Simulation summary

When orthorhombic Nb₃C in Pmmn, No. 59 is calculated with r2SCAN, the density is 7.89 g/cm³, the energy above competing phases is 81 meV/atom, the cohesive energy is 7.09 eV/atom and the states at Fermi level is 0.46 per eV per atom.

When monoclinic K₂Cu₂(SeO₃)₃ in C2/m, No. 12 is calculated with r2SCAN+U, the density is 4.21 g/cm³ and the energy above competing phases is 0 meV/atom.